Computed values

We ran r²SCAN on a near-interface N dangling bond with two Si back bonds for Si$_{3}$N$_{4}$ on polar-oriented Al$_{0.25}$Ga$_{0.75}$N (3.3 Å into the amorphous Si3N4 from interface 1, the metal face, (0001), of Al0.25Ga0.75N against Si3N4) (remark: one site in one model; shallow levels aren't counted; the defect moves or rebonds away from this site) and found that its thermodynamically stable charge state for E$_{F}$ at the Al$_{0.25}$Ga$_{0.75}$N valence band maximum is 0.00 e and its stable charge state at the CBM of Al$_{0.25}$Ga$_{0.75}$N is -1 e.